[DFT-HSE06] tetragonal rutile SnO2, substitutional Ca on the Sn site, charge state +1, total spin 3/2, point group approx. Cs (remark: the ground state is unsure): total calcium spin population = -0.01 electrons, total oxygen spin population = 3.06 electrons, total tin spin population = -0.05 electrons